DFT results

- W substituted at the Ti position in non-crystalline TiB$_{2}$, site-averaged: RPBE on r2SCAN geometries (remark: not checked against measurements; a learned potential made the glass; sites were chosen for an easy hop of the host's atom) barrier to hop into a neighbouring Ti vacancy 2.56 eV
- bare TiN(100), one impact of a neutral 25 eV Cl atom, incident along the normal, on a line that passes 1.08 Å from N at the top and 1.12 Å from Ti 0.2 Å below the top, slab at 0 K, depths below the host's highest atom, negative above it: r2SCAN molecular dynamics (remark: the total energy wasn't well conserved; one trajectory, not a mean) kinetic energy of the slab (at 41.5 fs) 11.94 eV, kinetic energy of the slab (at 63.1 fs) 7.21 eV, kinetic energy of the slab (at 98.7 fs) 10.05 eV, kinetic energy of the slab (at 128.5 fs) 12.74 eV, kinetic energy of the slab (at 144.7 fs) 12.43 eV, kinetic energy of the slab (at 183.3 fs) 9.04 eV
- bare NiSi (010) substrate (Pnma axes, b < a, c), surface Si atom (bonded to 4 Ni and Si, and to Si of the adsorbate; 0.2 Å above the adsorbate-free surface's top heavy atom) beside reacted SiMe3(NHSiMe3) (split into C3H9Si (on Si) and C3H10NSi (on Si)), θ = 0.44 nm⁻²: PBEsol ΔSCF on r2SCAN+rVV10 geometries (remark: its lab check passed, but had no case like this; the thin slab distorts; the surface is metastable, as it has a lower form; other products may be lower) core-level Si 2p3/2 binding energy (from the Fermi level, calibrated to one measured line) 99.18 eV, core-level Si 2p3/2 binding-energy shift (relative to the substrate's own line) -0.59 eV
- diamond(110) that is otherwise H-covered, reaction PH2* → PH* + H* (decomposition of an adsorbed fragment; the group's H moves to a surface C atom that is bonded to its site) at two bonded surface atoms (C-PH2 and bare C), calculated in a cell of 1.07 square nanometers: RPBE//r2SCAN+rVV10 (remark: r2SCAN+rVV10 missed its lab check on barriers) activation barrier 0.68 eV, reverse barrier 1.29 eV
- gas-phase reaction SiH(CH$_{3}$)$_{2}$(NH$_{2}$) + NH$_{3}$ → SiH(CH$_{3}$)(NH$_{2}$)$_{2}$ + CH$_{4}$: ωB97X-D3(BJ) activation entropy at 298 K and 1 bar (from separated reactants, singlet path) -154.2 J/(mol K), zero-point contribution to the activation enthalpy (from separated reactants, singlet path) -0.1 kJ/mol
- gallium zinc oxide (amorphous, 1 Ga per 5 Zn), Ga atom (bonded to 4 O; 2.80 Å from the defect) at interstitial H (charge -1; as a hydroxyl; nearest metals Zn at 2.4 Å, Zn at 2.5 Å, Zn at 2.5 Å, Zn at 2.6 Å and Ga at 2.8 Å): LAK on r2SCAN geometries (remark: such values missed their lab check; a learned potential made the glass; metals trap two of the electrons, and in HSE06 such forms are almost never as stable as charge +1; includes a lasting rearrangement of the glass) quadrupole coupling C_Q of ⁷¹Ga -14.0 MHz
- additional germanium atom in the amorphous TiB$_{2}$ matrix, geometry-optimized from the largest cavities, site average: PBEsol on r2SCAN geometries (remark: not checked against measurements; a learned potential made the glass; the glass settled further at some sites; an estimate, as the glass settled further at some sites) solution energy (against bulk Ge) 0.78 eV
- GaF$_{3}$(01$\bar{1}$2) with one added GaF$_{3}$ unit, ligand transfer F* + HCl → Cl* + HF, which hands Cl to the added Ga atom (originally bonded to 6 F), simulation cell with a 2.01 nm² cross-section parallel to the surface: r2SCAN+rVV10 (remark: the saddle may be that of another motion) zero-point correction to the activation barrier (from the adsorbed state) 0.00 eV, zero-point correction to the transition-state energy (relative to the separated reactants) 0.05 eV